single Si adatom on the Ir/Si-terminated surface of the MnP-type IrSi(010) slab, ideal cut by RPBE + transition-state theory with r2SCAN vibrations (remark: the same calculation in r2SCAN missed its lab check on pure metals' adatoms; the perfect crystal would probably distort at 0 K; this ideal face wouldn't be stable in equilibrium; the crystal distorts easily, so it may depend on the cell; may not be converged with the cell's size) => log10 of the mass-transfer surface diffusivity δs·Ds in cm^3/s along [100] at 100 °C, stoichiometric composition -29.8, log10 of the mass-transfer surface diffusivity δs·Ds in cm^3/s along [100] at 300 °C, stoichiometric composition -23.0, log10 of the mass-transfer surface diffusivity δs·Ds in cm^3/s along [100] at 400 °C, stoichiometric composition -21.2